Simulation summary

[HSE06] wurtzite Al₀.₈₃Sc₀.₁₇N:O with 12.5% anion-site substitution and 4.17% of cation sites vacant for charge compensation, zero external stress, random alloy modelled by one Al₃₈Sc₈N₄₂O₆ SQS, no domain walls (remark: not checked against measurements): stiffness matrix element C11 = 322 GPa, stiffness matrix element C12 = 134 GPa, stiffness matrix element C13 = 122 GPa, stiffness matrix element C33 = 246 GPa, stiffness matrix element C44 = 103 GPa
[r²SCAN+rVV10] vacancy-compensated Be-doped Pca2₁ Hf₀.₅Zr₀.₅O₂, Be on 3.12% of cation sites and vacancies on 1.56% of O sites, (001) film, +2% biaxial strain, Zr₁₆Hf₁₅BeO₆₃ SQS cell, single domain, axis 1 = long axis, axis 3 ∥ P (fluorite reference) (remark: not checked against measurements): stiffness matrix element C11 = 257 GPa, stiffness matrix element C22 = 360 GPa, stiffness matrix element C33 = 344 GPa, stiffness matrix element C23 = 107 GPa, stiffness matrix element C13 = 72 GPa, stiffness matrix element C12 = 79 GPa
[LDA] Mg and Ti co-doped wurtzite GaN (8.33% and 8.33% of cation sites, respectively), zero external stress, random alloy modelled by one Ga₄₀Mg₄Ti₄N₄₈ SQS, no domain walls (remark: not checked against measurements): stiffness matrix element C11 = 332 GPa, stiffness matrix element C12 = 139 GPa, stiffness matrix element C13 = 109 GPa, stiffness matrix element C33 = 343 GPa, stiffness matrix element C44 = 86 GPa
[PBEsol] vacancy-compensated Mg-doped Pca2₁ HfO₂, Mg on 3.12% of cation sites and vacancies on 1.56% of O sites, (001) film, -3% biaxial strain, Hf₃₁MgO₆₃ SQS cell, single domain, axis 1 = long axis, axis 3 ∥ P (fluorite reference) (remark: not checked against measurements): stiffness matrix element C11 = 462 GPa, stiffness matrix element C22 = 393 GPa, stiffness matrix element C33 = 431 GPa, stiffness matrix element C23 = 163 GPa, stiffness matrix element C13 = 151 GPa, stiffness matrix element C12 = 217 GPa
[r²SCAN+rVV10] wurtzite Al0.67Sc0.33N with La on 12.5% of the cation sites, stress-free, one quasi-random Al26Sc16La6N48 cell, single domain (remark: not checked against measurements): stiffness matrix element C11 = 232 GPa, stiffness matrix element C12 = 137 GPa, stiffness matrix element C13 = 117 GPa, stiffness matrix element C33 = 206 GPa, stiffness matrix element C44 = 77 GPa
[LDA] wurtzite GaN with substitutional Mg on 6.25% of cations, charge-compensated by N vacancies on 2.08% of the N sublattice, zero external stress, random alloy modelled by one Ga₄₅Mg₃N₄₇ SQS, no domain walls (remark: not checked against measurements): stiffness matrix element C11 = 329 GPa, stiffness matrix element C12 = 129 GPa, stiffness matrix element C13 = 97 GPa, stiffness matrix element C33 = 369 GPa, stiffness matrix element C44 = 86 GPa
[LDA] Be and Hf co-doped wurtzite AlN (4.17% and 4.17% of cation sites, respectively), zero external stress, random alloy modelled by one Al₄₄Be₂Hf₂N₄₈ SQS, no domain walls (remark: not checked against measurements): stiffness matrix element C11 = 377 GPa, stiffness matrix element C12 = 144 GPa, stiffness matrix element C13 = 119 GPa, stiffness matrix element C33 = 340 GPa, stiffness matrix element C44 = 111 GPa
[HSE06] Mg and V co-doped wurtzite AlN (8.33% and 4.17% of cation sites, respectively), zero external stress, random alloy modelled by one Al₄₂Mg₄V₂N₄₈ SQS, no domain walls (remark: not checked against measurements): stiffness matrix element C11 = 375 GPa, stiffness matrix element C12 = 136 GPa, stiffness matrix element C13 = 112 GPa, stiffness matrix element C33 = 337 GPa, stiffness matrix element C44 = 113 GPa
[LDA] vacancy-compensated La-doped Pca2₁ Hf₀.₅Zr₀.₅O₂, La on 6.25% of cation sites and vacancies on 1.56% of O sites, (001) film, -3% biaxial strain, Hf₁₅Zr₁₅La₂O₆₃ SQS cell, single domain, axis 1 = long axis, axis 3 ∥ P (fluorite reference) (remark: not checked against measurements): stiffness matrix element C11 = 423 GPa, stiffness matrix element C22 = 356 GPa, stiffness matrix element C33 = 403 GPa, stiffness matrix element C23 = 158 GPa, stiffness matrix element C13 = 164 GPa, stiffness matrix element C12 = 197 GPa
[r²SCAN+rVV10] La/F co-substituted polar orthorhombic HfO₂, La at 3.12% of the cation sublattice and F at 1.56% of the anion sublattice, cell and ions relaxed to zero stress, single Hf₃₁LaO₆₃F SQS cell, single-domain state, 1 along the long axis, 3 along P measured from the fluorite phase (remark: not checked against measurements): stiffness matrix element C11 = 396 GPa, stiffness matrix element C22 = 406 GPa, stiffness matrix element C33 = 390 GPa, stiffness matrix element C23 = 134 GPa, stiffness matrix element C13 = 117 GPa, stiffness matrix element C12 = 156 GPa
[PBEsol] vacancy-compensated Mg-doped Pca2₁ ZrO₂, Mg on 9.38% of cation sites and vacancies on 4.69% of O sites, cell and ions relaxed to zero stress, single Zr₂₉Mg₃O₆₁ SQS cell, single-domain state, 1 along the long axis, 3 along P measured from the fluorite phase (remark: not checked against measurements; a more distorted form of the stress-free polar phase is lower): stiffness matrix element C11 = 296 GPa, stiffness matrix element C22 = 353 GPa, stiffness matrix element C33 = 341 GPa, stiffness matrix element C23 = 118 GPa, stiffness matrix element C13 = 89 GPa, stiffness matrix element C12 = 121 GPa
[r²SCAN] w-Al₀.₆₇Sc₀.₃₃N:Y with Y at 2.08% of cation sites, zero external stress, random alloy modelled by one Al₃₁Sc₁₆YN₄₈ SQS, no domain walls (remark: not checked against measurements): stiffness matrix element C11 = 304 GPa, stiffness matrix element C12 = 145 GPa, stiffness matrix element C13 = 131 GPa, stiffness matrix element C33 = 207 GPa, stiffness matrix element C44 = 101 GPa